First-principles data

Li2SnF6 (lithium hexafluorostannate) (R3, rhombohedral)
functional: PET-MAD-S 1.6 (machine-learned potential)
Voigt–Reuss–Hill shear modulus: 23.57 GPa
E_VRH: 58.41 GPa
elastic tensor component C11: 79.37 GPa
elastic tensor component C12: 25.35 GPa
elastic tensor component C13: 18.15 GPa
elastic tensor component C33: 58.76 GPa

La6AsP4Bi (C2/m, monoclinic)
functional: MACE-MPA-0 (machine-learned potential)
Voigt–Reuss–Hill shear modulus: 40.93 GPa
E_VRH: 101.0 GPa
Voigt-Reuss-Hill Poisson ratio ν_VRH: 0.234
longitudinal wave velocity of the polycrystalline aggregate: 4.495 km/s
S-wave velocity of the polycrystalline material: 2.649 km/s
Debye temperature from elastic constants: 283.0 K

Rb2Li2HfTe4 (C2/m, monoclinic)
functional: PET-OMat-S (machine-learned potential)
Voigt–Reuss–Hill shear modulus: 14.64 GPa
E_VRH: 36.63 GPa
Voigt-Reuss-Hill Poisson ratio ν_VRH: 0.251
longitudinal wave velocity of the polycrystalline aggregate: 2.958 km/s
S-wave velocity of the polycrystalline material: 1.706 km/s
Debye temperature from elastic constants: 177.5 K

BeHg2Zn2Se5 (R3m, rhombohedral)
functional: PET-OMat-S (machine-learned potential)
Voigt–Reuss–Hill shear modulus: 20.12 GPa
E_VRH: 53.33 GPa
elastic tensor component C11: 72.93 GPa
elastic tensor component C12: 37.71 GPa
elastic tensor component C13: 34.06 GPa
elastic tensor component C33: 106.1 GPa

Lu3Sc3P2As3Sb (Cm, monoclinic)
functional: PET-MAD-S 1.6 (machine-learned potential)
Voigt–Reuss–Hill shear modulus: 64.15 GPa
E_VRH: 153.8 GPa
Voigt-Reuss-Hill Poisson ratio ν_VRH: 0.198
longitudinal wave velocity of the polycrystalline aggregate: 5.016 km/s
S-wave velocity of the polycrystalline material: 3.076 km/s
Debye temperature from elastic constants: 361.9 K

LuGaO3 (Pm-3m, cubic)
functional: MACE-MPA-0 (machine-learned potential)
Voigt–Reuss–Hill shear modulus: 90.53 GPa
E_VRH: 235.4 GPa
elastic tensor component C11: 335.2 GPa
elastic tensor component C12: 126.5 GPa
elastic tensor component C44: 82.31 GPa
Voigt-Reuss-Hill Poisson ratio ν_VRH: 0.300

Lu3O (P63/mcm, hexagonal)
functional: SevenNet-0 (machine-learned potential)
Voigt–Reuss–Hill shear modulus: 51.55 GPa
E_VRH: 141.5 GPa
elastic tensor component C11: 238.7 GPa
elastic tensor component C12: 136.7 GPa
elastic tensor component C13: 148.7 GPa
elastic tensor component C33: 356.6 GPa

ScAgNiGa (P-6m2)
functional: PET-OMat-S (machine-learned potential)
Voigt–Reuss–Hill shear modulus: 40.98 GPa
E_VRH: 108.6 GPa
E − E(P63mc): 3.67 meV/atom
Voigt-Reuss-Hill Poisson ratio ν_VRH: 0.325
longitudinal wave velocity of the polycrystalline aggregate: 4.759 km/s
S-wave velocity of the polycrystalline material: 2.423 km/s

MgHg5S2Te4 (P3m1, trigonal)
functional: PET-OMat-S (machine-learned potential)
Voigt–Reuss–Hill shear modulus: 12.99 GPa
E_VRH: 34.81 GPa
elastic tensor component C11: 57.47 GPa
elastic tensor component C12: 26.79 GPa
elastic tensor component C13: 23.45 GPa
elastic tensor component C33: 63.82 GPa

TiCoB2 (P21/c)
functional: PET-OMat-S (machine-learned potential)
Voigt–Reuss–Hill shear modulus: 144.0 GPa
E_VRH: 353.5 GPa
Voigt-Reuss-Hill Poisson ratio ν_VRH: 0.227
longitudinal wave velocity of the polycrystalline aggregate: 8.383 km/s
S-wave velocity of the polycrystalline material: 4.979 km/s
Debye temperature from elastic constants: 784.0 K

Mg2HgBN3 (I4/mmm, tetragonal)
functional: PET-OMAD-S (machine-learned potential)
Voigt–Reuss–Hill shear modulus: 34.95 GPa
E_VRH: 95.51 GPa
elastic tensor component C11: 147.1 GPa
elastic tensor component C12: 114.9 GPa
elastic tensor component C13: 94.97 GPa
elastic tensor component C33: 169.3 GPa

Ti2TaSn (P42/mmc, tetragonal)
functional: PET-OMat-S (machine-learned potential)
remark: doubtful: the cell is unstable against strain in DFT
Voigt–Reuss–Hill shear modulus: 19.64 GPa
E_VRH: 56.02 GPa
elastic tensor component C11: 200.2 GPa
elastic tensor component C12: 95.54 GPa
elastic tensor component C13: 77.22 GPa
elastic tensor component C33: 233.6 GPa

Ni5AlAs (P4/mmm, tetragonal)
functional: PET-OMat-S (machine-learned potential)
Voigt–Reuss–Hill shear modulus: 74.28 GPa
E_VRH: 194.8 GPa
elastic tensor component C11: 236.1 GPa
elastic tensor component C12: 131.2 GPa
elastic tensor component C13: 146.0 GPa
elastic tensor component C33: 228.2 GPa

VAs (I41md)
functional: r2SCAN
Voigt–Reuss–Hill shear modulus: 93.06 GPa
E_VRH: 233.9 GPa
elastic tensor component C11: 267.2 GPa
elastic tensor component C12: 143.3 GPa
elastic tensor component C13: 104.5 GPa
elastic tensor component C33: 220.5 GPa

Lu3Zn4Si2 (P-62m, hexagonal)
functional: PET-OMAD-S (machine-learned potential)
Voigt–Reuss–Hill shear modulus: 57.57 GPa
E_VRH: 142.9 GPa
elastic tensor component C11: 151.7 GPa
elastic tensor component C12: 52.30 GPa
elastic tensor component C13: 65.35 GPa
elastic tensor component C33: 159.2 GPa

Fe7Al2 (P-3m1, trigonal)
functional: MEAM (force field)
Voigt–Reuss–Hill shear modulus: 79.01 GPa
E_VRH: 201.7 GPa
elastic tensor component C11: 273.7 GPa
elastic tensor component C12: 95.16 GPa
elastic tensor component C13: 79.80 GPa
elastic tensor component C33: 297.1 GPa